DFT results

the lanthanum silver fluoride LaAg2F9 [P4/nbm, no. 125] was studied in r2SCAN, where its energy to give off F2 equals 1.06 eV per molecule and its mass that the first step gives off as F2 equals 2.4 %.

Ca2SiSe4 [Fddd, no. 70] was studied in HSEsol, where its calculated band gap equals 2.85 eV.

In the lab, ThSiSe (tetragonal, P4/nmm) shows a density of 7.96 g/cm³ (directly measured density). Within r2SCAN, ThSiSe [I4/mmm, no. 139] is found to have a density of 7.92 g/cm³, an energy above competing phases of -22 meV/atom, a cohesive energy of 5.73 eV/atom and a states at Fermi level of 0.13 per eV per atom.

Within HSE06, Ba2AcNbO6 [P21] is found to have a calculated least direct gap of 5.07 eV.